Simulation summary

one-shot HSE06 on r²SCAN+rVV10 orbitals and geometries gives a slab model of the orthorhombic Pca21 ZrO2 (101) surface (free-standing, 6 cation layers) (polar axis [001], adsorbed species: OH⁻ (positive face) and H⁺ (negative face), 1 each per 37 Å²) (remark: not checked against measurements; sensitive to the arrangement of H; the k-mesh can miss a band edge) a surface ionization energy at the positive end of the polarization of 6.91 eV, an ionization potential of the negatively polarized surface of 6.92 eV, a χ (P⁺ surface) of 1.62 eV, an electron affinity of the negative polar surface of 1.63 eV and a computed energy gap (counting any surface states) of 5.29 eV.
r²SCAN+rVV10 predicts that a freestanding Hf0.5Zr0.5O2 membrane with (010) faces and 6 cation layers, derived from the monoclinic P21/c polymorph (alternating Hf and Zr planes, bare surfaces) (remark: the same calculation in HSE06 missed its lab check; the k-mesh can miss a band edge) has an average bulk-referenced IP of the two surfaces of 8.16 eV.